Calculated properties

Formula, System, Functional, Remark, Result
amorphous Si3N4 with surface densities of 4.3 NH2 and 4.3 NH per nm², "dichlorobis(cyclopentadienyl)hafnium adsorbed on a full inhibitor layer of acetic acid (bound by AcOH + NH2* → C2H3O2* + NH3; 4.3 per nm²), 1.16 nm² periodic slab model", transition-state theory on HSE06-D3(BJ)//r2SCAN+rVV10, not checked against measurements; one patch of a glass that a learned potential made; the slab has a lower form; with estimated vibrations, Arrhenius activation energy of molecular desorption (250 °C) 0.85 eV; log10 of the rate constant of molecular desorption in s⁻¹ (150 °C) 7.5; log10 of the rate constant of molecular desorption in s⁻¹ (250 °C) 9.4; log10 of the rate constant of molecular desorption in s⁻¹ (350 °C) 10.7
amorphous SiO2 surface with an OH density of 4.1 nm⁻², "HfCl4 adsorbed on a full inhibitor layer of butylphosphonic acid (bound by BuPO3H2 + OH* → PC4H10O3* + H2O; 3.4 per nm²), 1.45 nm² periodic slab model", transition-state theory on ωB97M-V//r2SCAN+rVV10, not checked against measurements; one patch of a glass that a learned potential made; the slab has a lower form; with estimated vibrations, Arrhenius activation energy of molecular desorption (250 °C) 2.18 eV; log10 of the rate constant of molecular desorption in s⁻¹ (150 °C) -8.8; log10 of the rate constant of molecular desorption in s⁻¹ (250 °C) -3.8; log10 of the rate constant of molecular desorption in s⁻¹ (350 °C) -0.5
bare Ru(0001), "tetrakis(dimethylamido)hafnium adsorbed on a full inhibitor layer of bis(dimethylamino)dimethylsilane (bound by SiMe2(NMe2)2 → SiC6H17N2* + ½ H2; 1.9 per nm²), less one molecule per cell,, 1.57 nm² cell", transition-state theory on optB88-vdW//r2SCAN+rVV10, not checked against measurements; with estimated vibrations, Arrhenius activation energy of molecular desorption (250 °C) 1.24 eV; log10 of the rate constant of molecular desorption in s⁻¹ (150 °C) 4.3; log10 of the rate constant of molecular desorption in s⁻¹ (250 °C) 7.2; log10 of the rate constant of molecular desorption in s⁻¹ (350 °C) 9.1
bare Mo(110) slab, "bis(ethylbenzene)molybdenum adsorbed on a full inhibitor layer of aniline (bound by aniline → C6H6N* + ½ H2; 2.6 per nm²), less one molecule per cell,, 1.54 nm² periodic slab model", transition-state theory on r2SCAN+rVV10, not checked against measurements; a structure isn't fully relaxed; with estimated vibrations, Arrhenius activation energy of molecular desorption (250 °C) 1.71 eV; log10 of the prefactor of molecular desorption in s⁻¹ (250 °C) 19.1; log10 of the rate constant of molecular desorption in s⁻¹ (150 °C) -1.3; log10 of the rate constant of molecular desorption in s⁻¹ (250 °C) 2.6; log10 of the rate constant of molecular desorption in s⁻¹ (350 °C) 5.2
bare Cu(110) slab, "aniline adsorbed, 1.08 nm² periodic slab model", transition-state theory on optB88-vdW//r2SCAN+rVV10, not checked against measurements, Arrhenius activation energy of molecular desorption (250 °C) 1.15 eV; log10 of the rate constant of molecular desorption in s⁻¹ (150 °C) 4.2; log10 of the rate constant of molecular desorption in s⁻¹ (250 °C) 6.9; log10 of the rate constant of molecular desorption in s⁻¹ (350 °C) 8.7; log10 of the rate constant of molecular desorption in s⁻¹ (450 °C) 9.9
bare W(110) slab, "dicarbonyl(methylcyclopentadienyl)(nitrosyl)molybdenum adsorbed on a full inhibitor layer of butanethiol (bound by BuSH → C4H9* + S* + ½ H2; 2.7 per nm²), 1.48 nm² periodic slab model", transition-state theory on optB88-vdW//r2SCAN+rVV10, not checked against measurements; with estimated vibrations, Arrhenius activation energy of molecular desorption (250 °C) 0.83 eV; log10 of the rate constant of molecular desorption in s⁻¹ (150 °C) 8.0; log10 of the rate constant of molecular desorption in s⁻¹ (250 °C) 9.9; log10 of the rate constant of molecular desorption in s⁻¹ (350 °C) 11.2
amorphous HfO2 with 6.7 OH per nm², "tetrakis(dimethylamido)hafnium adsorbed on a full inhibitor layer of butanethiol (bound by BuSH + OH* → C4H9S* + H2O; 3.3 per nm²), 1.19 nm² cell", transition-state theory on optB88-vdW//r2SCAN+rVV10, not checked against measurements; one patch of a glass that a learned potential made; with estimated vibrations, Arrhenius activation energy of molecular desorption (250 °C) 1.02 eV; log10 of the rate constant of molecular desorption in s⁻¹ (150 °C) 6.9; log10 of the rate constant of molecular desorption in s⁻¹ (250 °C) 9.2; log10 of the rate constant of molecular desorption in s⁻¹ (350 °C) 10.8
clean TiN(100) surface, "tricarbonyl(trimethylenemethane)ruthenium adsorbed on a full inhibitor layer of N,N-dimethylaniline (bound by PhNMe2 → C8H10N* + ½ H2; 2.2 per nm²), less one molecule per cell,, 1.78 nm² periodic slab model", transition-state theory on optB88-vdW//r2SCAN+rVV10, not checked against measurements; its electronic state is in doubt; with estimated vibrations, Arrhenius activation energy of molecular desorption (250 °C) 1.14 eV; log10 of the rate constant of molecular desorption in s⁻¹ (150 °C) 5.7; log10 of the rate constant of molecular desorption in s⁻¹ (250 °C) 8.4; log10 of the rate constant of molecular desorption in s⁻¹ (350 °C) 10.1